Calculated properties

pristine RuAl(110), ordered monolayer of the carboxylic acid C7HF5O2 (R-COOH → RCOO* + ½ H2, R = pentafluorophenyl), packing density 3.19 molecules/nm², 2 per supercell | rev-vdW-DF2 (remark: not checked against measurements; r2SCAN+rVV10's magnetism here may be an artefact) | energy of reaction per attached molecule starting from the unfunctionalised substrate and the gas (negative if downhill): -1.76 eV | areal reaction energy ΔE/A (uncoated surface and gas as reference, ΔE < 0 favorable): -5.6 eV/nm² | WF of the uncoated surface: 4.94 eV
(111) face of bare gold, ordered monolayer of the carboxylic acid C12H24O3 (R-COOH → RCOO* + ½ H2, R = 11-hydroxyundecyl), packing density 4.58 molecules/nm², 1 per supercell | rev-vdW-DF2 (remark: not checked against measurements; without the herringbone reconstruction) | energy of reaction per attached molecule starting from the unfunctionalised substrate and the gas (negative if downhill): -0.67 eV | areal reaction energy ΔE/A (uncoated surface and gas as reference, ΔE < 0 favorable): -3.1 eV/nm² | WF of the uncoated surface: 5.44 eV
clean wurtzite ZnO(10-10), ordered monolayer of the phosphonic acid C6H2F5O3P (R-PO(OH)2 → RPO3H* + H*, R = pentafluorophenyl, H* on a surface anion), packing density 2.98 molecules/nm², 1 per supercell | optB88-vdW on rev-vdW-DF2 geometries (remark: not checked against measurements) | energy of reaction per attached molecule starting from the unfunctionalised substrate and the gas (negative if downhill): -3.86 eV
unmodified ZrO2(001) in the monoclinic phase, ordered monolayer of the thiol C10H5F17S (R-SH → RS* + H*, R = 1H,1H,2H,2H-perfluorodecyl, H* on a surface anion), packing density 3.73 molecules/nm², 1 per supercell | r²SCAN+rVV10 on rev-vdW-DF2 geometries (remark: not checked against measurements; the surface may rebuild to a lower form) | energy of reaction per attached molecule starting from the unfunctionalised substrate and the gas (negative if downhill): -2.48 eV